cubic In₂O₃, Fe-for-In substitution (FeIn), charge 0, spin 5/2, on the In site with 6 O at a mean 2.19 Å, about C2 symmetry, nucleus: In with 6 O at 2.13 to 2.24 Å, 3.83 Å from the atom with the most spin, mean of 2 alike; DD-PBE0 on HSE06 geometries (remark: the sign means little, as η is near 1); C_Q(¹¹⁵In) -103 MHz
InGaZnO4 [P2/m], N on O's site, Ga and Zn ordered in rows, charge +1, spin 1, on the O site with 2 Ga and 2 Zn at a mean 1.99 Å, about Cs symmetry, nucleus: In with 6 O at 2.15 to 2.25 Å, 3.12 Å from the atom with the most spin; HSE06 (remark: this charge is never the stable one); C_Q(¹¹⁵In) 194 MHz; η 0.47; net spin within the atom's Voronoi cell -0.003 electrons; site-projected net spin of s character (PAW sphere) -0.002 electrons; N_p↑ − N_p↓ in the atom's PAW sphere -0.003 electrons